Simulation summary

An O atom (bonded to 3 Ti at 1.99 to 2.13 Å and 1 Zr at 2.03 Å; 1.1 Å outside the electrode's outer plane that the polarization points towards) in a stack of TiN(111)/orthorhombic Hf0.5Zr0.5O2/TiN(111) stack was studied in LAK ΔSCF on r2SCAN geometries (remark: atoms' shifts narrowly missed their lab check; one small model of the interface; the stack's own moments are left out; the shift's zero is unsure by a few tenths of an eV), where its O 1s core-electron binding-energy shift ΔE_b against the average of the orthorhombic Hf0.5Zr0.5O2 region 3–5.5 Å from the metal equals -0.50 eV.
the reaction TiCpCl* → TiCl* + (Cp)* on N/Ti-terminated TiN(100) was studied in rev-vdW-DF2 (remark: this method missed its lab check), where its activation barrier relative to the adsorbed reactant equals 2.13 eV.
Within PBEsol, Pca21-phase Hf0.5Zr0.5O2 doped with 12.5% Al and 6.25% Si (cation-site basis) and containing 3.12% compensating O vacancies (O-site basis) (zero pressure, one Hf13Zr13Al4Si2O62 SQS) (remark: not checked against measurements; the polar phase is strongly distorted) is found to have a cell parameter a of 5.217 Å, a cell parameter b of 4.972 Å and a c lattice parameter of 5.014 Å.
Within r²SCAN, the H-Al pair (H_i–Al_Si) in 4H-carborundum (4H polytype, charge 0, Cs symmetry, atom: the defect's Al, with 1 H and 3 C as neighbours) is found to have a highest local vibrational mode (LVM) frequency with only this atom allowed to move of 522 cm⁻¹, an Einstein wavenumber along the intermediate principal axis (all other atoms fixed) of 501 cm⁻¹ and an Einstein wavenumber along the softest principal axis (all other atoms fixed) of 294 cm⁻¹.